With r²SCAN+SOC, we obtain for Cd5Te4S (R3m, #160) (remark: The undoped crystal's own electrons and holes change the coefficient by 10 μV/K or more up to 10¹⁸ per cm³ at 600 K and up to 10¹⁹ at 900 K, and the second set's often at heavier doping and lower temperature too. Those values hang on the gap, and on giving electrons and holes the same relaxation time. r2SCAN usually makes a gap too narrow. HSE06 gives these bands a gap of 0.84 eV) an intrinsic carrier concentration ni at T = 300 K of 2.2e+14 cm^-3, an intrinsic carrier concentration ni at T = 600 K of 8e+16 cm^-3 and an intrinsic carrier concentration ni at T = 900 K of 8.2e+17 cm^-3. Calculations on MgHfRh2 (Fm-3m, #225) with r²SCAN (remark: without LO-TO splitting) yield a highest Γ-point phonon frequency of 299 cm^-1.